* AgZrNO (P4/mmm, #123), under 5 GPa: DFT-HSE06 electronic DOS in a window of about ±0.2 eV centered on the Fermi energy 0.174 states/eV per atom, ⟨v$_{F}$⟩ 7.799 10⁵ m/s
* Co$_{3}$Zn$_{2}$ (P4/mmm, #123): DFT-PBEsol (remark: doubtful) electronic DOS in a window of about ±0.2 eV centered on the Fermi energy 1.393 states/eV per atom, DOS spin polarization near E$_{F}$ -73.67 %
* Hf$_{3}$Zr$_{2}$In$_{3}$ (Immm, #71), in the Hf$_{3}$Ti$_{2}$In$_{3}$ lattice: SOGGA electronic DOS in a window of about ±0.2 eV centered on the Fermi energy 0.781 states/eV per atom
* Ir$_{2}$Ni (P-3m1, #164), -1.5% isotropic strain within the (11-20) plane: r²SCAN+rVV10 electronic DOS in a window of about ±0.2 eV centered on the Fermi energy 1.107 states/eV per atom, ⟨v$_{F}$⟩ 4.521 10⁵ m/s, total energy per atom referenced to zero strain 12.75 meV per atom, ⟨σ$_{∥}$⟩ (tension positive) -10.67 GPa